DFT results

amorphous SiO2 with 4.1 OH per nm², reaction O-H* + HfCl4 → O-HfCl3* + HCl at a full inhibitor layer of trimethoxy(propyl)silane (bound by Si(nPr)(OMe)3 + H* → SiC5H13O2* + CH4O; 2.8 per nm²), less one molecule per cell,, 1.45 nm² cell; optB88-vdW//r2SCAN+rVV10 (remark: not checked against measurements; an unconfirmed saddle; one patch of a glass that a learned potential made; the slab has a lower form); transition-state level, with the zero of energy at the separated reactants -0.90 eV; ETS − EIS, with the adsorbed state as initial state (IS) 0.43 eV; increase in TS energy caused by the inhibitor, relative to the uninhibited surface, each at its best site -0.21 eV